First-principles data

Formula, Case, Functional, Remark, Relative energy vs. the polar state [meV per 8-atom cell]
an NbOI2-type monolayer of NbOCl2, "at +1% biaxial strain, in a form with the cell's two metals shifted opposite ways, on the polar form's lattice", DFT (LDA), not checked against measurements, 6.52
monolayer NbOBr2 in the NbOI2 structure, "at +4% biaxial strain, in a form with the cell's two metals shifted opposite ways, on the polar form's lattice", DFT (PBEsol), not checked against measurements, 17.30
"2D NbOI2 (monolayer, NbOI2 prototype)", "biaxial strain ε = +2%, zero polar displacement, lattice fixed to that of the polar phase", DFT (r2SCAN), not checked against measurements, 189.75